We ran r2SCAN on Ti$_{2}$PtIn in P4/mmm and found that its Ti 3d electron count per atom (filled states) is 2.9, its occupied Ti 3d band center relative to the Fermi level is -1.67 eV, its Pt 5d electron count per atom (filled states) is 8.9, its occupied Pt 5d band center relative to the Fermi level is -3.66 eV, its In 5s electron count per atom (filled states) is 1.2 and its occupied In 5s band center relative to the Fermi level is -6.53 eV.
We ran r2SCAN+rVV10 shifted to the HSE06 gap on KNaLa$_{2}$Br$_{8}$ in P2/m and found that its principal refractive index at 589 nm (35° from a) is 1.77, its refractive index n$_{b}$ at 589 nm is 1.83 and its RI at 589 nm (38° from the c axis) is 1.86.
When FeCo$_{4}$Pt$_{3}$ in Immm is calculated with r2SCAN, the logarithmic derivative of the magnetic moment with respect to volume is 0.35 and the bulk modulus under hydrostatic loading is 222 GPa.
When Sr3RhZn3 in C2/m is calculated with r2SCAN, the electronic DOS at the Fermi energy is 0.62 per eV per atom.
When KSrPmCl$_{6}$ in P$\bar{3}$1c is calculated with r2SCAN+rVV10 (remark: 4f levels left out), the convex hull distance ΔE$_{hull}$ is 81 meV/atom and the density is 2.74 g/cc.
When La$_{2}$InSn$_{9}$ in P4/mmm is calculated with r2SCAN, the computed E$_{g}$ is 0.00 eV.
When LaZn$_{2}$Si$_{2}$ in I4/mmm is calculated with r2SCAN, the Si 3p electron count per atom (filled states) is 3.4 and the occupied Si 3p band center relative to the Fermi level is -3.66 eV.
We ran r2SCAN+rVV10 on telluronevskite (Bi3TeSe2) in P-3m1 and found that its electronic DOS at the Fermi energy is 0.049 per eV per atom.
When Fe$_{3}$Pu(BO$_{3}$)$_{4}$ in C2 is calculated with r2SCAN+U, the ΔH$_{f}$ is -2.44 eV per atom.
We ran r2SCAN on Fe4Ir5Zn in P4/mmm and found that its Fe 3d electron count per atom (filled states) is 6.4, its occupied Fe 3d band center relative to the Fermi level is -3.91 eV, its Ir 5d electron count per atom (filled states) is 8.2, its occupied Ir 5d band center relative to the Fermi level is -3.27 eV, its Zn 3d electron count per atom (filled states) is 10 and its occupied Zn 3d band center relative to the Fermi level is -7.14 eV.
We ran r2SCAN+U+rVV10 shifted to the HSE06 gap on C2H6KO10P2V2 in P-1 and found that its zero-frequency electronic refractive index is 1.73, its ion-clamped dielectric constant is 3.00, its RI at 589 nm is 1.76, its long-wavelength birefringence is 0.154, its Δn at 589 nm is 0.169 and its ν$_{d}$ is 37.
We ran r2SCAN+U on Ce(OH)2Cl in P21/m and found that its V$_{zz}$ at the Cl nucleus is 2.18 ×10²¹ V/m², its EFG asymmetry parameter η at the Cl site is 0.90, its magnitude of C$_{Q}$(Cl) is 4.30 MHz and its highest ν$_{NQR}$(Cl) is 2.42 MHz.
When Na$_{2}$Cu$_{2}$(P$_{2}$O$_{7}$)F$_{2}$ in C2/c is calculated with r2SCAN, the second-order elastic constant C$_{46}$ is -2.6 GPa.
We ran r2SCAN on Zr2Ru3In in P4/mmm and found that its Zr 4d electron count per atom (filled states) is 2.9, its occupied Zr 4d band center relative to the Fermi level is -2.52 eV, its Ru 4d electron count per atom (filled states) is 7.4, its occupied Ru 4d band center relative to the Fermi level is -2.09 eV, its In 5s electron count per atom (filled states) is 1.0 and its occupied In 5s band center relative to the Fermi level is -6.36 eV.
We ran r2SCAN on EuB$_{2}$S$_{4}$ in P2$_{1}$/c and found that its mean net atomic charge of Eu from Bader analysis is 1.54 e, its mean net atomic charge of B from Bader analysis is 1.65 e and its mean net atomic charge of S from Bader analysis is -1.21 e.
When Sr$_{2}$LaSe$_{3}$ in P$\bar{3}$m1 is calculated with r2SCAN+rVV10, the ε$_{2}$^inter(3 eV) is 0.28 and the ε$_{2}$^inter(5 eV) is 6.8.
When Mn$_{5}$SiB$_{2}$ in I4/mcm is calculated with r2SCAN, the d$_{NN}$(B–B) is 1.87 Å, the Mn–B nearest-neighbor distance is 2.16 Å and the Mn–Si nearest-neighbor distance is 2.39 Å.
When Ca2Pd4SnGe3 in P-4m2 is calculated with r2SCAN, the Ge 4s electron count per atom (filled states) is 1.5, the occupied Ge 4s band center relative to the Fermi level is -8.83 eV, the Ge 4p electron count per atom (filled states) is 3.1 and the occupied Ge 4p band center relative to the Fermi level is -3.20 eV.
We ran r2SCAN on Bi2O2S in I4/mmm and found that its Bi 6s electron count per atom (filled states) is 1.8, its DOS-weighted average of E − E$_{VBM}$ over occupied Bi 6s states is -9.11 eV, its Bi 6p electron count per atom (filled states) is 1.5, its DOS-weighted average of E − E$_{VBM}$ over occupied Bi 6p states is -4.08 eV, its O 2p electron count per atom (filled states) is 4.9 and its DOS-weighted average of E − E$_{VBM}$ over occupied O 2p states is -3.63 eV.
We ran r2SCAN+rVV10 shifted to the HSE06 gap on C$_{10}$H$_{8}$I$_{2}$N$_{2}$O$_{2}$Pb in C2/c and found that its zero-frequency electronic refractive index is 2.02, its ion-clamped dielectric constant is 4.09, its RI at 589 nm is 2.13, its long-wavelength birefringence is 0.228, its Δn at 589 nm is 0.268 and its ν$_{d}$ is 12.
When Cs$_{2}$TlScBr$_{6}$ in R$\bar{3}$ is calculated with r2SCAN+rVV10, the Br 4p electron count per atom (filled states) is 5.5 and the DOS-weighted average of E − E$_{VBM}$ over occupied Br 4p states is -1.56 eV.
When MgCd$_{5}$P$_{2}$Cl$_{6}$ in P$\bar{3}$m1 is calculated with r2SCAN+rVV10, the m*$_{DOS}$ (electrons) is 0.29 m_e, the effective density of states in the conduction band at 300 K is 3.9e+18 cm⁻³, the energy distance from the lowest conduction band to the next is 0.97 eV, the hole effective mass m$_{p}$* is 19 m_e, the valence-band density-of-states effective mass is 18 m_e and the hole effective density of states (Nv) at 300 K is 1.9e+21 cm⁻³.
When SrPtNpO$_{6}$ in P$\bar{3}$1c is calculated with r2SCAN, the ⟨V$_{Bader}$⟩(Sr) is 17.8 Å3, the ⟨V$_{Bader}$⟩(Pt) is 12.6 Å3, the ⟨V$_{Bader}$⟩(Np) is 14.2 Å3 and the ⟨V$_{Bader}$⟩(O) is 15.1 Å3.
When ZrCu2As2 in P-3m1 is calculated with r2SCAN, the mean net atomic charge of Zr from Bader analysis is 1.74 e, the mean net atomic charge of Cu from Bader analysis is 0.22 e and the mean net atomic charge of As from Bader analysis is -1.09 e.